formula & case & theory & remark & C–H distance in the transition state, breaking bond [angstrom] & rigid-slab imaginary frequency at the first-order saddle point, given as a positive number [cm⁻¹] & q_ads(TS), net Bader charge [e] & ZPE correction to the forward barrier [eV] \\
\hline
reaction Ru(MeCp)2* → Ru(cyclo[C(CH2)CHCHCHCH])(MeCp)* + H* on Ru(0001) precovered with 10.1 H per nm² & 1.59 nm² cell & rev-vdW-DF2 & the search may have missed a lower arrangement of the layer & 1.46 & 924 & -0.02 & -0.13 \\